According to DFT (PBEsol), ZrCuZn2 (space group F-43m) has a Debye temperature from elastic constants of 315.6 K.
At the DFT (r2SCAN) level, RhAs2 (space group P21/c) shows a Debye temperature from elastic constants of 431.0 K.
At the DFT (r2SCAN) level, Ni4GaAlSn2 (space group Pmmm) shows a Debye temperature from elastic constants of 317.0 K.
At the DFT (PBEsol) level, BaIn4Bi2 (space group C2/m) shows a Debye temperature from elastic constants of 143.4 K.
According to BEEF-vdW, FrPtH (space group Cmcm) has a Debye temperature from elastic constants of 103.6 K.
According to DFT (PBEsol), Cr3Si (space group Fm-3m) has a Debye temperature from elastic constants of 549.5 K. In experiments on Cr3Si (Pm-3n), the Debye temperature is 439 K (film, Bloch-Grüneisen fit with parallel resistor, resistivity fit).
According to DFT (PBEsol), RbScO2 (space group P4/nmm) has a Debye temperature from elastic constants of 346.8 K.
At the PET-OMat-S (machine-learned potential) level, In4GaBAs6 (space group C222) shows a Debye temperature from elastic constants of 267.2 K.
According to DFT (PBEsol), LiAl2NbO6 (space group R3) has a Debye temperature from elastic constants of 687.2 K.
According to DFT (PBEsol), TaNi2B4 (space group Immm) has a Debye temperature from elastic constants of 631.2 K.
According to PET-OMAD-S (machine-learned potential), ZnAlGaSe4 (space group I-4) has a Debye temperature from elastic constants of 267.5 K.
According to DFT (PBEsol), In5AlN3P3 (space group P3m1) has a Debye temperature from elastic constants of 332.2 K.
According to DFT (PBEsol), As4O7 (space group P-1) has a Debye temperature from elastic constants of 370.5 K.
According to hybrid DFT (HSE06), SrIrRh (space group Imma) has a Debye temperature from elastic constants of 284.9 K.
At the DFT (PBEsol) level, Hf4Pt3NiGe4 (space group R3m) shows a Debye temperature from elastic constants of 296.9 K.
At the MACE-MPA-0 (machine-learned potential) level, Li5AgIn2Al4Se12 (space group I-4) shows a Debye temperature from elastic constants of 237.0 K.
At the DFT (PBEsol) level, ordered W0.5Mo0.5N (space group Amm2) shows a Debye temperature from elastic constants of 580.1 K.
At the DFT (PBEsol) level, MoSi2C3 (space group Imm2) shows a Debye temperature from elastic constants of 660.3 K.
At the PET-MAD-S 1.6 (machine-learned potential) level, Tl2In3Cl2Br3 (space group Cm) shows a Debye temperature from elastic constants of 101.5 K.
According to DFT (PBEsol), Ca9Te2Se (space group C2/m) has a Debye temperature from elastic constants of 197.9 K.
At the DFT (PBEsol) level, MgPb2SnTe2S2 (space group P2/m) shows a Debye temperature from elastic constants of 221.2 K.
According to DFT (PBEsol), SrBeSbH (space group P3m1) has a Debye temperature from elastic constants of 364.1 K.
At the DFT (PBEsol) level, MgSe2 (space group Pnnm) shows a Debye temperature from elastic constants of 267.0 K.
According to DFT (PBEsol), Ru7Cu (space group Cmm2) has a Debye temperature from elastic constants of 501.3 K.